Computed values

[SevenNet-l3i5 (machine-learned potential)] YHfNi (P4/nmm), neutral Y vacancy, 24-atom cell, from the pure elements (remark: doubtful: it relaxed to a cell whose proportions differ from the given one's by over 8%): formation energy = 2.30 eV
[rVV10] trigonal ordered In₀.₃₇₅Ga₀.₆₂₅Se₀.₆₂₅S₀.₃₇₅ (P3m1, no. 156), neutral sulfur on the selenium site (site 2 of 5), 64-atom cell, chemical potentials of the pure elements: formation energy = -0.30 eV
[DFT-HSE06] rhombohedral Mg₆Ga₅N (R3̄c, no. 167), neutral native magnesium interstitial, 24-atom cell, chemical potentials of the pure elements (remark: doubtful: it includes the strain energy of another functional's geometry): formation energy = 1.43 eV
[DFT-r2SCAN] Ba3Y2MoO9 (P-3m1), neutral Ba vacancy (site 1 of 2), 30-atom cell, from the pure elements: formation energy = 9.21 eV
[DFT-r2SCAN] cubic MgIn₇ (Fm3̄m, no. 225), neutral magnesium on the indium site (next to 12 In), Mg-rich environment, 32 atoms per supercell: formation energy = -0.34 eV
[DFT-r2SCAN] tetragonal V₃W₃N₄ (P4mm, no. 99), neutral missing tungsten atom (site 3 of 3), 40-atom cell, chemical potentials of the pure elements (remark: doubtful): formation energy = -0.45 eV
[rVV10] Hf5SSe9 (P3m1), neutral Se vacancy (site 5 of 9), 45-atom cell, from the pure elements: formation energy = 3.53 eV
[MS2] monoclinic Cd₆S₅Se (Cm, no. 8), neutral missing sulfur atom (site 2 of 5), 36-atom cell, chemical potentials of the pure elements (remark: doubtful: it includes the strain energy of another functional's geometry): formation energy = 2.79 eV
[DFT-HSE06] cubic V₆PtIn (Pm3̄, no. 200), neutral platinum on the indium site, 32-atom cell, chemical potentials of the pure elements (remark: doubtful: it includes the strain energy of another functional's geometry): formation energy = -2.41 eV
[DFT-r2SCAN] tetragonal TiPd₄Au₃ (I4/mmm, no. 139), neutral gold on the titanium site, 32-atom cell, chemical potentials of the pure elements: formation energy = 1.76 eV
[DFT-HSE06] SnGe3 (I-42d), neutral Sn vacancy, 32-atom cell, Ge-rich (remark: doubtful: it includes the strain energy of another functional's geometry): formation energy = 3.23 eV
[r²SCAN+SOC] triclinic AgCu₃In (P1̄, no. 2), neutral missing copper atom (site 1 of 4), 30-atom cell, chemical potentials of the pure elements (remark: doubtful: it includes the strain energy of another functional's geometry): formation energy = 0.70 eV
[MS1] Cd4Al6O12S (I-43m), neutral Cd-on-Al antisite, 46-atom cell, from the pure elements (remark: doubtful: it includes the strain energy of another functional's geometry): formation energy = 8.64 eV
[DFT-r2SCAN] tetragonal Pd₉CuBi₂ (P4/mmm, no. 123), neutral copper on the bismuth site, 24-atom cell, chemical potentials of the pure elements: formation energy = 1.23 eV
[SCAN+rVV10] orthorhombic In₄Al₂P₃As₃ (Pmm2, no. 25), neutral missing indium atom (site 4 of 4), 24-atom cell, chemical potentials of the pure elements (remark: doubtful: it includes the strain energy of another functional's geometry): formation energy = 3.04 eV
[PET-OMat-S (machine-learned potential)] hexagonal Mg₁₄CuAl (P6̄m2, no. 187), neutral native aluminum interstitial, 48-atom cell, chemical potentials of the pure elements: formation energy = 0.19 eV